DFT results

1. chlorinated monoclinic HfO2(-111), with 2.3 terminal Cl and 6.9 bridging Cl per nm², reaction Cl* + HfCp(NMe2)3 → NMe2* + Hf(C5H5)Cl(NMe2)2 (HfCp(NMe2)3 = (cyclopentadienyl)tris(dimethylamido)hafnium), 1.31 nm² cell, gas at 10 Pa: transition-state theory on rev-vdW-DF2//r2SCAN+rVV10 (remark: not checked against measurements; includes the strain of a crowded layer) E_A (Arrhenius) for volatile product desorption at 250 °C 0.54 eV, common logarithm of k_des in s⁻¹ for the volatile product at 250 °C 12.8